{"formula": "Tb3Al", "sg": "Pm-3m", "case": "(111) surface", "xc": "r2SCAN", "workfunction [eV]": 3.5}